Simulation summary

## trigonal SrCd5P4 [P-3m1]
HSE06 results
computed minimum direct energy gap: 0.969 eV

## monoclinic SrCaTeO5 [Cm]
HSE06 results
computed minimum direct energy gap: 4.478 eV
hole conductivity effective mass (directional harmonic mean): 3.324 m0